Calculated properties

formula & space group & functional & formation energy from the elements [eV atom⁻¹] \\
\hline
AuAsP$_2$O$_8$ & C2/m & r²SCAN & -1.62 \\
Na$_4$CuPd$_3$O$_8$ & C2/m & r²SCAN & -1.09 \\
Mg$_6$Ir & Cmcm & r²SCAN & -0.19 \\
NaPbMnCl$_6$ & C2 & r2SCAN+U+rVV10 & -1.44 \\